Calculations on a Ga atom (bonded to 5 O; to 4 O without the defect; 2.48 Å from the defect) at an O vacancy holding two H (charge +2; as one H on metal and a hydroxyl; the missing O was bonded to 2 Ga and 1 Zn; nearest metals Ga at 1.8 Å, Ga at 1.9 Å, Zn at 2.6 Å, Ga at 2.9 Å and Ga at 3.7 Å) in amorphous In-Ga-Zn-O (In:Ga:Zn = 1:4:1) with r²SCAN (remark: such values missed their lab check; a learned potential made the glass) yield a ⁷¹Ga quadrupolar coupling constant C_Q of 13.2 MHz and a quadrupolar asymmetry parameter ηQ of 0.61. With HSE06 on r2SCAN geometries, we obtain for an O atom (bonded to 2 In, 1 Ga and 1 Zn at 1.87 to 2.20 Å) in amorphous In-Ga-Zn oxide (In:Ga:Zn = 3:2:1) (defect-free, quenched sample 8) (remark: such values missed their lab check; a learned potential made the glass) a ¹⁷O quadrupolar coupling constant C_Q of -2.94 MHz. Calculations on In on P's site at the In core of the 30° Shockley partial in InP (No. 216) (Burgers vector 1/6⟨112⟩, line along ⟨110⟩, glide plane (111), core structure: glide set, with its core atoms paired along the line, one defect per 16.7 Å of line) with r²SCAN (remark: not checked against measurements) yield a (+1/0) transition level above the bulk valence band maximum for the defect in bulk material of 0.49 eV and a (0/-1) transition level above the bulk valence band maximum for the defect in bulk material of 0.75 eV. With rev-vdW-DF2 on r2SCAN+rVV10 geometries, we obtain for the reaction Si-O + HCl → Si-Cl + H-O of one molecule with one Si-O bond in densified amorphous SiO2 (lowest found in a search over such bonds) (remark: the same calculation in r2SCAN+rVV10 missed its lab check on reaction energies; the glass is a bond-switching model) a ΔEr with respect to the isolated gas molecule and the empty glass host (exothermic if < 0) of -0.04 eV. Calculations on Sc on B's site in cubic BAs (F-43m) (net spin 1 μB at charge +1 and 0 μB at charge 0) with HSE06 (remark: it has rearranged away from the named sites; from an extrapolated curve; such barriers missed their lab check, and real ones can be far lower) yield a hole capture barrier Eb (classical, CCD, initial charge state q = 0) of 0.06 eV and an Eb (Marcus), hole capture, q = 0 of 0.04 eV. With RPBE//r2SCAN+rVV10, we obtain for H-terminated 4H-SiC(0001) (one H per top Si) with 9.2 H per nm² replaced by Cl (0.98 nm² surface cell) (remark: a rebuilt layer, which a real surface needn't reach; on the hexagonally stacked one of this polytype's two terraces; r2SCAN+rVV10 missed its lab check on level shifts) a ΔE_vac vs. the unmodified surface (referenced to the potential deep in the slab) of 0.54 eV. Calculations on the gas-phase oxygen transfer Ir(EtCp)(CO) + N2O → IrO(EtCp)(CO) + N2 with ωB97M-V//ωB97X-D3(BJ) yield an Eckart-barrier tunneling enhancement factor at the highest saddle point of the singlet route at 100 °C of 1, an Eckart-barrier tunneling enhancement factor at the highest saddle point of the singlet route at 200 °C of 1, an Eckart-barrier tunneling enhancement factor at the highest saddle point of the singlet route at 300 °C of 1 and an Eckart-barrier tunneling enhancement factor at the highest saddle point of the singlet route at 400 °C of 1. With DLPNO-CCSD(T)/CBS//B3LYP-D4 plus ωB97M-V/SMD solvation, we obtain for the aqueous-phase attack of the HF2⁻ ion that cleaves the Si–N bond of Si(OH)3-NHSiH3 (a cluster representing silicon nitride) (associative alternative to the lowest reaction path identified, at 1 M etchant with 2 more explicit waters) (remark: this method missed its lab check; ωB97M-V's Si-N barriers are far below those from measured etch rates) a Gibbs free energy of activation ΔG‡ at 25 °C for the greatest climb from the reactants or any previously reached minimum of 62.3 kJ mol⁻¹. With r²SCAN, we obtain for an interstitial Ca atom (Ca_i) in A-type La2O3 (in the energetically most favorable arrangement on its migration route) (remark: not checked against measurements) a lowest principal elastic dipole moment at charge +2 and EF = Ev (positive sign: defect expands the lattice) of 8.3 eV, an elastic dipole tensor, middle principal component, q = +2, EF at VBM, positive if the defect expands the lattice of 8.3 eV and a largest principal value of the elastic dipole tensor in charge state +2 with the Fermi level at the VBM (positive for lattice expansion) of 12.6 eV. With HSE06 on r2SCAN geometries, we obtain for an O atom (bonded to 1 In and 2 Ga; to 2 In and 2 Ga without the defect; 2.64 Å from the defect) at an O vacancy holding two H (charge +2; as one H on metal and a hydroxyl; the missing O was bonded to 1 In and 2 Ga; nearest metals Ga at 1.8 Å, Ga at 2.0 Å, In at 2.6 Å, In at 3.3 Å and In at 3.3 Å) in amorphous In-Ga oxide (In:Ga = 2:1) (remark: such values missed their lab check; a learned potential made the glass; includes a lasting rearrangement of the glass) a ¹⁷O quadrupolar coupling constant C_Q of 4.28 MHz. Calculations on a Xe atom (bonded to 2 F) of intact adsorbed XeF2 on pristine (001) facet of m-HfO2 (areal coverage of 0.95 per square nanometer) with r2SCAN+rVV10 (remark: the surface is metastable, as it has a lower form; at best metastable, as a reacted form is lower) yield a minimum Xe–F bond length of 1.97 Å, a Xe-F bond length (max) of 2.11 Å and a height relative to the topmost heavy atom of the surface before adsorption of 2.5 Å. With PBEsol, we obtain for V_Ta-mediated Zn_Ta diffusion in body-centered cubic Ta (path: the lowest for long-range travel) (remark: a rival form or path lies close; this method missed its lab check) a diffusion barrier at -1.5% volume change under isotropic (hydrostatic) strain of 0.837 eV, a diffusion barrier at +1.5% volume change under isotropic (hydrostatic) strain of 0.822 eV, a diffusion barrier with -2% equibiaxial strain applied in the (110) plane (most favourable orientation) of 0.777 eV, a diffusion barrier with +2% equibiaxial strain applied in the (110) plane (most favourable orientation) of 0.728 eV, a migration energy at -1% strain under uniaxial stress along [100], most favorable orientation of 0.834 eV and a migration energy at +1% strain under uniaxial stress along [100], most favorable orientation of 0.838 eV. Calculations on a single W adatom on Cu(100) with Au in a quarter of its top layer with r2SCAN+rVV10 (remark: a lower site may have been missed; the adatom is metastable, as it's lower once it enters or rearranges the surface; the adatom is partly embedded, or the surface buckles under it; functionals disagree on its spin; the added element's arrangement is assumed) yield a nearest-neighbour distance to Cu at the preferred adsorption site of 2.47 Å, a height above the topmost atom of the clean surface at the most stable adsorption site of 1.54 Å, a net atomic charge from Bader analysis at the most stable site of 0.41 e and a magnitude of the Hirshfeld atomic spin population N↑ − N↓ of the adatom at the minimum-energy site of 3.34 μB. Calculations on a vacancy on the Si site near the SiO2-on-4H-SiC(1-100) interface (site coordinated to 4 C in the 4H-SiC layer, at a distance of 1.9 Å from interface 1) with HISS (remark: one site in one model; a metastable level in HSE06; the defect moves or rebonds away from this site; a broken-symmetry spin state; the same calculation in HSE06 missed its lab check) yield a position of the 0/-1 charge transition level relative to the valence-band maximum of 4H-SiC of 2.58 eV. Calculations on an H atom (neighbours In at 1.79 Å (which has 4 O), In at 2.27 Å (5 O); nearest O at 2.29 and 2.72 Å) at an O vacancy holding one H (charge 0; as H on metal; the missing O was bonded to 4 In; nearest metals In at 2.0 Å, In at 2.3 Å, In at 2.4 Å, Ga at 3.4 Å and Ga at 3.6 Å) in amorphous indium-gallium oxide (1:2 In:Ga) with r²SCAN (remark: a learned potential made the glass; it may ionize in a larger cell; this form is never the stable one in HSE06) yield a s-projected atomic spin population (PAW sphere) of 0.007 electrons. With r2SCAN+rVV10, we obtain for a Cl atom (bonded to Mo; accepting an H bond from O; Cl-Mo 2.36 Å) of intact adsorbed MoO2Cl2 on a-Ta2O5 functionalized with OH at 4.7 groups/nm² (areal coverage of 0.79 per square nanometer) (remark: one small patch, and a learned potential made the glass; the surface is metastable, as it has a lower form) an acceptor···H separation in the H bond accepted from O–H of 2.24 Å and a height relative to the topmost heavy atom of the surface before adsorption of 0.1 Å.